Calculated properties

PBEsol predicts that Cd-substituted wurtzite ZnS (33.3% cation-site substitution) (stress-free, Zn₃₂Cd₁₆S₄₈ SQS supercell, one configuration) (remark: not checked against measurements) has an a of 3.892 Å and a lattice constant c of 6.373 Å.
r2SCAN+rVV10 predicts that GaInSe₂Te monolayer (α-In₂Se₃ type, Se-Ga-Te-In-Se bottom to top) (the polar form is the one with its fourfold metal below, lowest form kept from a search in a 3×1 cell, on the polar form's lattice, space group P1) (remark: not checked against measurements; rough, as the gap is nearly or fully closed; the gap closes away from the polar form, so it's sensitive to the k-mesh; only roughly relaxed, and may have returned to the polar or another known form) has a total-energy difference E − E(polar) of -48.00 meV per 5-atom cell.
HISS gives B_i near the SiO₂/Si(001) interface in model 2 (0.6 Å into the Si from interface 1, bonded to 2 O + 1 Si at charge +1, bonded to 2 O + 1 Si at charge -1, Fermi level at the VBM of Si, against α-rhombohedral B) (remark: one site in one model; includes a wider rearrangement of the stack; not converged with the cell's size; not checked against measurements) an E_f (q = +1) of 0.79 eV, an E_f (q = 0) of 1.24 eV and an E_f (q = -1) of 2.72 eV.
r2SCAN+rVV10 predicts that the reaction O-Y(MeCp)2* + H2O → O-Y(MeCp)(OH)* + MeCpH (co-reactant's ligand exchange; following O-H* + Y(MeCp)3 → O-Y(MeCp)2* + MeCpH; the grafted Y is bonded to one O and one OH of the surface) on low-cristobalite SiO₂(101) carrying 4.9 single (Q³) SiOH groups per 100 Å² (1.63 nm² surface cell) has a slab HOMO energy vs. vacuum before reaction of -5.37 eV, a vacuum-referenced LUMO level of the slab prior to the reaction of -1.48 eV, a surface-normal dipole of the simulation cell at the TS minus that of the surface before reaction (positive outwards) of 0.66 e Å and a q_Hirshfeld(reacting Y) at the TS of 0.76 e.
r2SCAN + T-matrix and Boltzmann transport predicts that a Si dopant on an In site (SiIn) in GaInZnO₄ (R3m, no. 160) (modeled as ordered, q = +1 defects at 1E20/cm³, 300 K, single-mode relaxation-time approximation, no phonon scattering by electrons or holes) (remark: this method missed its lab check on dopants that give free carriers; the defect's scattering is probably a little low; the real, disordered material conducts heat much less well) has a phonon mean free path ℓ at which the normalised accumulated κ is 50% of 190 nm.
r²SCAN gives interstitial Ru at the perfect 60° dislocation in Si (Fd-3m) (Burgers vector 1/2⟨110⟩, line along ⟨110⟩, glide plane (111), core structure: glide set, with a 5/7 ring and its core atoms paired along the line, one defect per 15.4 Å of line) a nearest-neighbour distance of Ru in the bulk, charge state 0 of 2.44 Å, a Lowdin charge of Ru, bulk defect in charge state 0 of 0.22 e, a Hirshfeld-projected atomic moment of ruthenium in the bulk for defect charge 0 of 0.96 μ_B and a bulk defect relaxation volume (q = 0) of 2.2 Å^3.
r2SCAN-D4//ωB97X-D3(BJ) predicts that the gas-phase dissociative ionization e⁻ + MnCp(CO)2(NH3) → Mn(CO)2(NH3)⁺ + Cp + 2 e⁻ (remark: not checked against measurements) has a thermodynamic energy threshold E_thr at 0 K of 10.12 eV.
r²SCAN predicts that a Ga atom (bonded to 4 O; 2.33 Å from the defect) at interstitial H (charge -1; as a hydroxyl; nearest metals Ga at 2.3 Å, Ga at 2.6 Å, Zn at 2.6 Å, Ga at 2.7 Å and In at 2.9 Å) in amorphous phase of In-Ga-Zn-O with 3:2:1 cation stoichiometry (remark: such values missed their lab check; a learned potential made the glass; it may ionize in a larger cell; metals trap two of the electrons, and in HSE06 such forms are almost never as stable as charge +1) has a ⁷¹Ga C_Q of 25.0 MHz and an EFG asymmetry parameter η of 0.72.
HSE06 predicts that a Pd dopant on a Ga site (PdGa) in wurtzite GaN (charge -1, spin 1, about Cs symmetry, nucleus: N with 3 Ga at 1.90 to 1.91 Å and 1 Pd at 2.14 Å, 2.14 Å from the atom with the most spin) has a p-projected spin magnetization within the atom's PAW sphere of 0.145 electrons.
r2SCAN+rVV10 on rev-vdW-DF2 geometries gives an ordered monolayer of the sulfonic acid C10H5F17O3S (R-SO3H → RSO3* + ½ H2, R = 1H,1H,2H,2H-perfluorodecyl) on bare Ta(110) (remark: this kind of calculation missed its lab check) a most stable coverage by energy per molecule (among 2.61, 3.26 and 3.72) of 3.26 molecules/nm².
LAK on r2SCAN geometries gives GaAs (F-43m) with Ca on 1.56% of the Ga sites (3.4×10²⁰ cm⁻³) (periodic array of neutral dopants, at the undoped r2SCAN lattice, no spin-orbit coupling) (remark: not checked against measurements) a valence band maximum relative to the Fermi level in the undoped crystal with the same hole density and a uniform neutralising background of 0.141 eV.
harmonic transition-state theory on rev-vdW-DF2 predicts that the reaction N2H4* → 2 NH2* on Ru(10-15) precovered with 1.2 dmbd per nm² (1.69 nm² cell, dmbd: 2,3-dimethylbutadiene) (remark: this method missed its lab check on clean surfaces' barriers) has a log₁₀ of the forward rate constant kf (s⁻¹) at 200 °C of 9.7, a log₁₀ of the forward rate constant kf (s⁻¹) at 300 °C of 10.4, a log₁₀ of the forward rate constant kf (s⁻¹) at 400 °C of 10.9 and a lg(k_rev/s⁻¹) at 300 °C, site-normalised, unit coverages of -13.2.
DLPNO-CCSD(T)/CBS//B3LYP-D4 plus ωB97M-V/SMD solvation gives the reaction SiH₂(SiH₃)-SiH₃ + F⁻ (Si-Si cleavage, aqueous, Si cluster model) (no further explicit waters, etchant at 1 mol/L, associative path) (remark: this method missed its lab check; the change with temperature is unreliable; rough, as its top isn't a saddle; with so few waters the barrier may be far off) a log10 of the reaction rate per bond in 1/s from the Eyring equation at 80 °C with 1 M etchant of 5.4.
rev-vdW-DF2 predicts that solid Ta(C8H16N2)(C5Me5)(NHtBu) (C8H16N2 has SMILES C=C([N-]C(C)C)[N-]C(C)C) (molecular crystal, space group P21/c, Z = 4 in the primitive cell) has an average Ta–N bond length of 2.038 Å, an average Ta–C bond length of 2.440 Å, a minimum intermolecular C–H distance of 2.64 Å, a shortest intermolecular hydrogen–hydrogen contact distance of 2.25 Å and a shortest intermolecular carbon–carbon contact distance of 3.47 Å.
ωB97X-D3(BJ) predicts that an intermediate of the gas-phase ligand exchange Cu(dmap)2 + SiH2I2 → Cu(dmap)I + SiH2IOCH(CH2N(CH3)2)(CH3) (doublet, with both the old and the new bonds; dmap: 1-dimethylamino-2-propoxide) has a Cu–O distance (bond broken in the reaction) of 2.04 Å, a copper-oxygen bond order from Mayer analysis for the bond that the reaction breaks of 0.75, a Si–I distance (bond broken in the reaction) of 2.50 Å, a silicon-iodine bond order from Mayer analysis for the bond that the reaction breaks of 0.96, a Cu–I separation for the bond created by the reaction of 2.82 Å and a Mayer bond order of the Cu–I bond formed in the reaction of 0.35.
RPBE//r2SCAN+rVV10 gives the reaction O-Zr(NEtMe)3* + H2O → O-Zr(NEtMe)2(OH)* + HNEtMe (co-reactant's ligand exchange; following O-H* + Zr(NEtMe)4 → O-Zr(NEtMe)3* + HNEtMe; the grafted Zr is bonded to one O and one OH of the surface) on hydroxylated hexagonal La2O3(0001), with 10.0 OH per nm² (1.20 nm² cell) (remark: not checked against measurements) an energy of adsorption before reaction, with negative values for bound states of -0.25 eV, an energy change on going from the separated reactants to the separated products of -0.73 eV, a reaction energy excluding product desorption (separated reactants to adsorbed products) of -0.80 eV and a desorption energy of the gaseous product of 0.07 eV.